With r²SCAN, we obtain for tetragonal Mn6SiGe [P4/mmm] (remark: doubtful: the cells may be in different spin or electronic states, so their differences needn't come from the stated change) a density of 7.124 g/cm³, a mean distance to the nearest neighbour of 2.527 Å, a mean distance from Ge to its 8 nearest neighbours of 2.552 Å and a mean distance from Si to its 8 nearest neighbours of 2.518 Å.
Calculations on hexagonal TiBiSe2 [P-6m2] with GGA-PBEsol (remark: without LO-TO splitting) yield a top optical phonon of 346 cm-1.
With LDA, we obtain for trigonal SrAl2Ge2O8 [P-3] a mean electron mass of 0.43 m_e.
Calculations on Li3CeBiAs [C2/m] with PET-OMat-S (machine-learned potential) yield a volume of 21.3 Å³/atom.
Calculations on a (100)-oriented surface of tetragonal BaPd2P4 [I4/mmm] (t_film = 6.8 Å) with r²SCAN+rVV10 yield a density of states within about 0.2 eV of the Fermi level of 0.202 states/eV per atom.
With r²SCAN, we obtain for the neutral As vacancy in a sheet of AsSe2 (supercell size: 30 atoms, chemical potential limit: Se-rich) (remark: doubtful) a defect formation energy of 1.45 eV.
With GGA-PBEsol, we obtain for the (010) surface of CoNi [Pnma] (7.9 Å film) a density of states within about 0.2 eV of the Fermi level of 1.150 states/eV per atom, a spin polarisation near the Fermi level of -74.53 % and a largest spin moment on one atom of 1.822 μB.
With r²SCAN, we obtain for a P substitutional on Se in a sheet of Nb2WS4Se2 (1 out of 8) a density of states within about 0.4 eV of the Fermi level of 0.496 states/eV per atom.
With rev-vdW-DF2, we obtain for a (100)-oriented surface of tetragonal YCuSb2 [P4/nmm] (t_film = 4.3 Å) a theoretical band gap of 0.00 eV.
With GGA-PBEsol, we obtain for a Si substitutional on Al in hexagonal CePd2Al3 [P6/mmm] (with 16.7% silicon) a largest spin moment on one atom of 0.341 μB and a spin polarisation near the Fermi level of 30.81 %.
With vdW-DF-cx, we obtain for RuPd3Si4 [Pm] a density of states within about 0.4 eV of the Fermi level of 0.276 states/eV per atom.
With r²SCAN, we obtain for the (100) surface of ZrNbNO3 [P21] (5.0 Å film) an ionization energy of 7.16 eV.